DFT results

## clean Mo(110), surface Mo atom (bonded to H and 10 Mo, and to Al of the adsorbate; 0.1 Å above the adsorbate-free surface's top heavy atom) beside reacted AlHMe2 (split into CH3Al (on Mo), H (on Mo) and CH3 (on Mo)), adsorbed at an areal density of 0.89/nm²
r2SCAN on r2SCAN+rVV10 geometries results
remark: other products may be lower
Bader charge on Mo in the ground state: 0.12 e
net Bader charge of the core-ionized molybdenum atom, core-hole charge included: -0.35 e